Computed values

formula  space group  method  result
CaPd2AgZn2  P-3m1  HSE  elastic constant C33 67.43 GPa; elastic constant C44 22.88 GPa; Poisson's ratio (Hill average) 0.340; longitudinal speed of sound in a polycrystal 3.670 km/s; transverse speed of sound in a polycrystal 1.807 km/s; elastic Debye temperature 228.0 K
Pt5Ag3  R-3m  GGA-PBEsol  elastic constant C33 329.3 GPa; elastic constant C44 51.14 GPa; Poisson's ratio (Hill average) 0.349; longitudinal speed of sound in a polycrystal 4.271 km/s; transverse speed of sound in a polycrystal 2.059 km/s; elastic Debye temperature 276.7 K
V3HfCN3  I4mm, No. 107  GGA-PBEsol  elastic constant C33 516.9 GPa; elastic constant C44 121.4 GPa; Poisson's ratio (Hill average) 0.272; longitudinal speed of sound in a polycrystal 7.830 km/s; transverse speed of sound in a polycrystal 4.382 km/s; elastic Debye temperature 688.2 K
Hf3ZrIn2C2  P3m1  GGA-PBEsol  elastic constant C33 252.0 GPa; elastic constant C44 87.11 GPa; Poisson's ratio (Hill average) 0.214; longitudinal speed of sound in a polycrystal 5.031 km/s; transverse speed of sound in a polycrystal 3.035 km/s; elastic Debye temperature 385.6 K
SrAg2P4  I4/mmm, No. 139  GGA-PBEsol  elastic constant C33 98.88 GPa; elastic constant C44 6.15 GPa; Poisson's ratio (Hill average) 0.421; longitudinal speed of sound in a polycrystal 4.330 km/s; transverse speed of sound in a polycrystal 1.603 km/s; elastic Debye temperature 195.7 K
BeCdHgSe3  P3m1, No. 156  GGA-PBEsol  elastic constant C33 114.3 GPa; elastic constant C44 17.38 GPa; Poisson's ratio (Hill average) 0.354; longitudinal speed of sound in a polycrystal 3.545 km/s; transverse speed of sound in a polycrystal 1.684 km/s; elastic Debye temperature 194.4 K
YHf2N3  P-3m1  GGA-PBEsol  elastic constant C33 437.3 GPa; elastic constant C44 188.8 GPa; Poisson's ratio (Hill average) 0.219; longitudinal speed of sound in a polycrystal 6.492 km/s; transverse speed of sound in a polycrystal 3.894 km/s; elastic Debye temperature 557.2 K
Sc3ZnGa2  P4/mmm  GGA-PBEsol  elastic constant C33 109.7 GPa; elastic constant C44 79.72 GPa; Drude plasma energy (mean over directions) 3.190 eV; Drude plasma energy (in the basal plane) 3.498 eV; Drude plasma energy (along c) 2.462 eV; resistivity times mean free path, ρλ (mean over directions) 19.21 10⁻¹⁶ Ω m²